formula & case & functional & height of the departing fragment above its starting position at 13.88 fs [Å] & height of the departing fragment above its starting position at 25.47 fs [Å] & height of the departing fragment above its starting position at 40.42 fs [Å] & height of the departing fragment above its starting position at 56.65 fs [Å] & height of the departing fragment above its starting position at 73.54 fs [Å] & height of the departing fragment above its starting position at 93.47 fs [Å] \\
\hline
initially bare monoclinic HfO2(-111), then modified (O replaced by 2 Cl: 0.8 per nm²) & recoil ejection of HfCl from the surface, kick along the outward normal to the group HfCl as a whole with ligands that it shared with its neighbours, which has 6 Hf-O and 1 Cl-Hf bonds to the surface and whose Hf lies 2.45 Å below the highest atom, 1.31 nm² cell at 0 K, one trajectory after a recoil of 19.76 eV, the departing fragment being the kicked atoms with any ligands that hung on them, less any that have broken away & r²SCAN molecular dynamics & 0.57 & 1.01 & 1.53 & 2.03 & 2.51 & 3.02 \\